formula & system & theory & remark & log10 of the net rate per site in s⁻¹, ignoring competing reactions (150 °C) & log10 of the net rate per site in s⁻¹, ignoring competing reactions (250 °C) & log10 of the net rate per site in s⁻¹, ignoring competing reactions (350 °C) & log10 of the net rate per site in s⁻¹, ignoring competing reactions (450 °C) \\
\hline
dried amorphous SiO$_2$ with 1.4 × 10¹⁴ free OH/cm² and strained, exposed surface Si & reaction Ru(tmm)(CO)3 → Ru(tmm)(CO)2* + CO (Ru(tmm)(CO)3 = tricarbonyl(trimethylenemethane)ruthenium), supercell area 1.45 nm², p$_{gas}$ = 10 Pa & transition-state theory on ωB97M-V//r2SCAN+rVV10 & r2SCAN+rVV10 missed its lab check on sticking probabilities; a lower path may exist; one patch of a glass that a learned potential made; the slab has a lower form; with estimated vibrations & -13.2 & -10.9 & -9.3 & -8.1 \\